Computed values

Within r2SCAN meta-GGA, interstitial Cl (Cl_i) diffusion in elemental rhodium [#225] (rate-limiting transition state for 3D diffusion, Cl adjacent to 7 Rh) is found to have a shortest chlorine-rhodium distance of 2.06 Å, a distance from Cl to the nearest ideal Rh lattice site of 1.56 Å and a jump length of Cl of 1.65 Å.